First-principles data

## InTi3 in Pm-3m
PBEsol+DMFT results
largest lasting moment of a d shell in the paramagnet: 0.296 μB
largest instantaneous moment of a d shell: 1.699 μB
mass enhancement of the quasiparticles: 1.320

## Ni2FeNb in I4/mmm
PBEsol+DMFT results
largest lasting moment of a d shell in the paramagnet: 1.105 μB
largest instantaneous moment of a d shell: 2.003 μB
mass enhancement of the quasiparticles: 2.165

## PtNbHfS6 in P3m1, Pt_S⁰ defect (site 6 of 6), 36-atom supercell
PBEsol+DMFT results
largest lasting moment of a d shell in the paramagnet: 0.258 μB
largest instantaneous moment of a d shell: 1.692 μB

## HfIrCoAl in F-43m
PBEsol+DMFT results
largest lasting moment of a d shell in the paramagnet: 0.679 μB
largest instantaneous moment of a d shell: 1.503 μB
mass enhancement of the quasiparticles: 2.208

## MnLiNaS2 in P1, v_Li⁰ defect, 30-atom supercell
PBEsol+DMFT results
largest lasting moment of a d shell in the paramagnet: 4.694 μB
largest instantaneous moment of a d shell: 4.729 μB

## AlMnYS4 in Imma, Ge_Al defect, 1-in-4 replacement
PBEsol+DMFT results
remark: not the ground state
largest lasting moment of a d shell in the paramagnet: 4.763 μB
largest instantaneous moment of a d shell: 4.788 μB

## Co9Y2Lu in R-3m
PBEsol+DMFT results
largest lasting moment of a d shell in the paramagnet: 0.729 μB
largest instantaneous moment of a d shell: 1.579 μB
mass enhancement of the quasiparticles: 1.942

## TaCoAl5 in P4/mmm
PBEsol+DMFT results
largest lasting moment of a d shell in the paramagnet: 0.076 μB
largest instantaneous moment of a d shell: 1.289 μB

## ordered Ir3In0.5Al0.5 in P4/mmm, Co_Ir defect (next to 4 In and 8 Ir), 1-in-24 replacement
PBEsol+DMFT results
largest lasting moment of a d shell in the paramagnet: 0.889 μB
largest instantaneous moment of a d shell: 1.641 μB

## Ga2Co3Ge in Cmmm, v_Ge⁰ defect, 24-atom supercell
PBEsol+DMFT results
largest lasting moment of a d shell in the paramagnet: 0.218 μB
largest instantaneous moment of a d shell: 1.383 μB

## MnFe15 in Pm-3m, neutral Fe vacancy (site 1 of 4), 32-atom cell
PBEsol+DMFT results
largest lasting moment of a d shell in the paramagnet: 3.027 μB
largest instantaneous moment of a d shell: 3.349 μB

## Cu8Cr (100) surface in I4/mmm, thickness t = 7.6 Å
PBEsol+DMFT results
largest lasting moment of a d shell in the paramagnet: 4.135 μB
largest instantaneous moment of a d shell: 4.244 μB